Calculated properties

fluorinated anatase TiO2(001), with 4.7 terminal F per nm², surface Ti atom (bonded to F and 4 O; 1.4 Å below the surface's top heavy atom; one of 6 alike) / r²SCAN ΔSCF on r²SCAN+rVV10 geometries (remark: its lab check passed, but had no case like this; the real surface's full reconstruction is left out; its calibration, in a metal, may not carry over; less sure for a transition metal in a compound) / binding energy Eb of the titanium 2p3/2 level with respect to the vacuum level on a scale anchored to one measured peak: 464.35 eV